| Compound | Space group | Case | Functional | Result |
|---|---|---|---|---|
| ordered Sc0.5Al0.5N | C2/m | -1% uniaxial strain along [100] | TM | energy difference ΔE with respect to the unstrained lattice 1.520 meV per atom; σ_uniaxial (tensile > 0) -4.542 GPa |
| Zn2HgSe2Te | Cm | +1.5% shear strain between [100] and [010] | DFT (LDA) | energy difference ΔE with respect to the unstrained lattice 0.353 meV per atom; shearing stress (τ) 0.320 GPa |
| 1T-HfSe2 | P-3m1 | +1% uniaxial strain along [0001], other dimensions held | r²SCAN+D3(BJ) | energy difference ΔE with respect to the unstrained lattice 0.202 meV per atom; σ_uniaxial (tensile > 0) 0.351 GPa |
| Au3VSe4 | P-43m | +1.5% biaxial strain in the (110) plane | r²SCAN+rVV10 | energy difference ΔE with respect to the unstrained lattice 1.973 meV per atom; ⟨σ∥⟩ (tension positive) 0.792 GPa |
| zinc-blende CdS | F-43m | +2% uniaxial strain along [001] | PET-OMAD-S (machine-learned potential) | energy difference ΔE with respect to the unstrained lattice 0.888 meV per atom; σ_uniaxial (tensile > 0) 0.582 GPa |
| In4Sb3Bi | P-43m | +1.5% biaxial strain in the (001) plane | BEEF-vdW | energy difference ΔE with respect to the unstrained lattice 2.157 meV per atom; ⟨σ∥⟩ (tension positive) 0.627 GPa |
| Ti4Bi2Sb5As | Amm2 | +1.2% biaxial strain in the (010) plane | PET-OMat-S (machine-learned potential) | energy difference ΔE with respect to the unstrained lattice 3.915 meV per atom; ⟨σ∥⟩ (tension positive) 2.172 GPa |
| 4H-ZnS | P63mc | +1% uniaxial strain along [0001], other dimensions held | DFT (LDA) | energy difference ΔE with respect to the unstrained lattice 0.736 meV per atom; σ_uniaxial (tensile > 0) 1.635 GPa |
| Ag2O3 | Fdd2 | -1.5% uniaxial strain along [001] | DFT (r2SCAN) | energy difference ΔE with respect to the unstrained lattice 0.346 meV per atom; σ_uniaxial (tensile > 0) -0.597 GPa |
| Cs2LiAlCl6 | Fm-3m | +2.25% biaxial strain in the (111) plane, other dimensions held | vdW-DF-cx | energy difference ΔE with respect to the unstrained lattice 5.373 meV per atom; ⟨σ∥⟩ (tension positive) 1.449 GPa |
| CuInTe2 | I-42d | -0.5% biaxial strain in the (110) plane | PBEsol+D3 | energy difference ΔE with respect to the unstrained lattice 0.463 meV per atom; ⟨σ∥⟩ (tension positive) -0.472 GPa |
| SiC | C2/m | -2.4% uniaxial strain along [100] | DFT (r2SCAN) | energy difference ΔE with respect to the unstrained lattice 8.474 meV per atom; σ_uniaxial (tensile > 0) -10.51 GPa |
| ordered MgS0.5Te0.5 | P3m1 | +2.25% biaxial strain in the (0001) plane | DFT (PBEsol) | energy difference ΔE with respect to the unstrained lattice 5.732 meV per atom; ⟨σ∥⟩ (tension positive) 1.444 GPa |
| γ-Si3N4 | Fd-3m | +1.8% shear strain between [001] and [110] | MACE-MPA-0 (machine-learned potential) | energy difference ΔE with respect to the unstrained lattice 2.987 meV per atom; shearing stress (τ) 6.242 GPa |
| CdGaAsS | R3m | -1% biaxial strain in the (0001) plane | DFT (r2SCAN) | energy difference ΔE with respect to the unstrained lattice 2.230 meV per atom; ⟨σ∥⟩ (tension positive) -1.355 GPa |
| HgGa4Sb4Te | R3m | +2% uniaxial strain along [11-20] | DFT (PBEsol) | energy difference ΔE with respect to the unstrained lattice 2.401 meV per atom; σ_uniaxial (tensile > 0) 1.296 GPa |